monoclinic ZrO2, Be substituting for Zr (Be_Zr), charge -1, spin 1/2, about C1 symmetry, nucleus: O with 3 Zr at 2.10 to 2.20 Å and 1 O at 2.19 Å, 2.19 Å from the atom with the most spin by PBEsol on HSE06 geometries (remark: this charge is never the stable one) => ¹⁷O A_iso -38.2 MHz, A_dip(¹⁷O) (A∥ = A_iso + 2A_dip) -50.5 MHz, C_Q(¹⁷O) -5.34 MHz, local spin population from Voronoi analysis 0.329 electrons
cubic Y2O3 (No. 206), complex of F substituting for O and N substituting for O (F_O–N_O), charge -1, spin 1/2, about C1 symmetry, nucleus: O with 4 Y at 2.21 to 2.29 Å, 2.25 Å from the atom with the most spin by r²SCAN on HSE06 geometries (remark: this charge is never the stable one; in a test radical the isotropic part was over 25% off the all-electron value) => ¹⁷O A_iso -16.5 MHz, A_dip(¹⁷O) (A∥ = A_iso + 2A_dip) -4.02 MHz
baddeleyite-type HfO2, complex of Zr substituting for Hf and Zr substituting for Hf (Zr_Hf–Zr_Hf), charge -1, spin 1/2, about C1 symmetry, nucleus: O with 2 Hf at 2.00 to 2.10 Å and 1 Zr at 2.09 Å, 2.09 Å from the atom with the most spin by HSE => ¹⁷O A_iso -1.74 MHz, A_dip(¹⁷O) (A∥ = A_iso + 2A_dip) -3.58 MHz, C_Q(¹⁷O) 1.09 MHz, asymmetry parameter of the electric-field-gradient (EFG) tensor 0.36, local spin population from Voronoi analysis 0.054 electrons, atomic p spin population ρ_p (PAW sphere) 0.011 electrons
anatase TiO2 (I41/amd), Al on Ti's site next to F on O's site, charge +1, spin 1/2, about C1 symmetry, nucleus: O with 1 Al at 1.94 Å and 2 Ti at 2.07 to 2.28 Å, with the most spin by r²SCAN on HSE06 geometries (remark: a lower, rearranged state exists; in a test radical the isotropic part was over 25% off the all-electron value) => ¹⁷O A_iso -99.5 MHz, A_dip(¹⁷O) (A∥ = A_iso + 2A_dip) -123 MHz
wurtzite AlN (No. 186), complex of O substituting for N and O substituting for N (O_N–O_N), charge +1, spin 1/2, about Cs symmetry, nucleus: O with 4 Al at 1.87 to 2.00 Å, part of the defect, 2.0 Å from the atom with the most spin, mean of 2 alike by PBEsol on HSE06 geometries (remark: this charge is never the stable one) => ¹⁷O A_iso -182 MHz, A_dip(¹⁷O) (A∥ = A_iso + 2A_dip) -8.11 MHz, C_Q(¹⁷O) -0.47 MHz, local spin population from Voronoi analysis 0.090 electrons
alpha-quartz SiO2 (P3221), S on O's site next to Sn on Si's site, charge +1, spin 1/2, about C1 symmetry, nucleus: O with 2 Si at 1.62 to 1.63 Å, 3.02 Å from the atom with the most spin by HSE => ¹⁷O A_iso -15.6 MHz, A_dip(¹⁷O) (A∥ = A_iso + 2A_dip) -5.22 MHz, C_Q(¹⁷O) -5.27 MHz, asymmetry parameter of the electric-field-gradient (EFG) tensor 0.37, local spin population from Voronoi analysis 0.034 electrons, s contribution to the site's PAW-sphere spin magnetisation 0.002 electrons
zircon-type HfSiO4, complex of P substituting for Si and a Hf monovacancy (P_Si–V_Hf), charge 0, spin 1/2, about C1 symmetry, nucleus: O with 1 Si at 1.61 Å and 2 Hf at 2.12 to 2.28 Å, 2.75 Å from the atom with the most spin by r²SCAN on HSE06 geometries (remark: this charge is never the stable one; in a test radical the isotropic part was over 25% off the all-electron value) => ¹⁷O A_iso -2.21 MHz, A_dip(¹⁷O) (A∥ = A_iso + 2A_dip) -5.32 MHz
A-type La2O3, complex of Y substituting for La and an O monovacancy (Y_La–V_O), charge +1, spin 1/2, on the O site with 6 La at a mean 2.73 Å, about Cs symmetry, nucleus: O with 1 Y at 2.26 Å and 3 La at 2.37 to 2.50 Å, 3.65 Å from the atom with the most spin, mean of 2 alike by HSE => ¹⁷O A_iso -5.68 MHz, A_dip(¹⁷O) (A∥ = A_iso + 2A_dip) -1.64 MHz, C_Q(¹⁷O) -0.81 MHz, asymmetry parameter of the electric-field-gradient (EFG) tensor 0.26, local spin population from Voronoi analysis 0.045 electrons, s contribution to the site's PAW-sphere spin magnetisation 0.001 electrons
C (Fd-3m), Ge on C's site next to O on C's site, charge -1, spin 1/2, about C1 symmetry, nucleus: O with 1 C at 1.31 Å and 1 Ge at 1.71 Å, part of the defect, 1.88 Å from the atom with the most spin by HSE => ¹⁷O A_iso -215 MHz, A_dip(¹⁷O) (A∥ = A_iso + 2A_dip) -12.1 MHz, local spin population from Voronoi analysis 0.097 electrons, s contribution to the site's PAW-sphere spin magnetisation 0.023 electrons, atomic p spin population ρ_p (PAW sphere) 0.056 electrons
MgO (Fm-3m), N on O's site next to N on O's site, charge -1, spin 1/2, about D2h symmetry, nucleus: O with 6 Mg at 2.08 to 2.14 Å, 3.02 Å from the atom with the most spin, mean of 8 alike by r²SCAN on HSE06 geometries (remark: in a test radical the isotropic part was over 25% off the all-electron value) => ¹⁷O A_iso -0.71 MHz, A_dip(¹⁷O) (A∥ = A_iso + 2A_dip) -0.94 MHz
corundum (Al2O3), interstitial Co atom (Co_i), charge +2, spin 3/2, about Ci symmetry, nucleus: O with 4 Al at 1.90 to 2.09 Å and 1 Co at 1.98 Å, 1.98 Å from the atom with the most spin, mean of 2 alike by DD-PBE0 on HSE06 geometries => ¹⁷O A_iso -13.9 MHz, A_dip(¹⁷O) (A∥ = A_iso + 2A_dip) -3.61 MHz, C_Q(¹⁷O) 1.90 MHz, local spin population from Voronoi analysis 0.060 electrons
ordered Hf0.5Zr0.5O2 (No. 7), complex of C substituting for O and W substituting for Hf (C_O–W_Hf), polar orthorhombic phase, Hf and Zr in alternate (001) planes, charge +1, spin 1/2, on the O site with 2 Hf and 1 Zr at a mean 2.11 Å, about C1 symmetry, nucleus: O with 1 W at 2.01 Å and 2 Zr at 2.10 to 2.22 Å, 2.78 Å from the atom with the most spin by r²SCAN on HSE06 geometries (remark: this charge is never the stable one; in a test radical the isotropic part was over 25% off the all-electron value) => ¹⁷O A_iso -8.80 MHz, A_dip(¹⁷O) (A∥ = A_iso + 2A_dip) -6.14 MHz
monoclinic Ga2O3, complex of Be substituting for Ga and F substituting for O (Be_Ga–F_O), charge +1, spin 1/2, on the Ga site with 4 O at a mean 1.84 Å and the O site with 3 Ga at a mean 1.91 Å, about C1 symmetry, nucleus: O with 1 Be at 1.74 Å and 2 Ga at 1.93 to 2.13 Å, with the most spin by HSE => ¹⁷O A_iso -66.9 MHz, A_dip(¹⁷O) (A∥ = A_iso + 2A_dip) -117 MHz, C_Q(¹⁷O) -10.3 MHz, asymmetry parameter of the electric-field-gradient (EFG) tensor 0.21, local spin population from Voronoi analysis 0.754 electrons, s contribution to the site's PAW-sphere spin magnetisation 0.014 electrons
zircon (ZrSiO4), La substituting for Zr (La_Zr), charge 0, spin 1/2, about C1 symmetry, nucleus: O with 1 Si at 1.66 Å and 2 Zr at 2.21 to 2.30 Å, 2.27 Å from the atom with the most spin by r²SCAN on HSE06 geometries (remark: the defect's images may have set the spin's place; in a test radical the isotropic part was over 25% off the all-electron value) => ¹⁷O A_iso -62.8 MHz, A_dip(¹⁷O) (A∥ = A_iso + 2A_dip) -53.8 MHz
cassiterite (SnO2), vanadium substituting for Sn, charge 0, spin 1/2, about D2h symmetry, nucleus: O with 3 Sn at 2.05 to 2.07 Å, 3.8 Å from the atom with the most spin, mean of 4 alike by HSE => ¹⁷O A_iso -2.81 MHz, A_dip(¹⁷O) (A∥ = A_iso + 2A_dip) -0.51 MHz, C_Q(¹⁷O) 6.59 MHz, asymmetry parameter of the electric-field-gradient (EFG) tensor 0.10, local spin population from Voronoi analysis 0.003 electrons, atomic p spin population ρ_p (PAW sphere) 0.002 electrons
c-In2O3, complex of Hf substituting for In and an interstitial F atom (Hf_In–F_i), charge +1, spin 1/2, on the In site with 6 O at a mean 2.19 Å, about C1 symmetry, nucleus: O with 4 In at 2.13 to 2.23 Å, 2.62 Å from the atom with the most spin by r²SCAN on HSE06 geometries (remark: a lower, rearranged state exists; in a test radical the isotropic part was over 25% off the all-electron value) => ¹⁷O A_iso -15.7 MHz, A_dip(¹⁷O) (A∥ = A_iso + 2A_dip) -16.4 MHz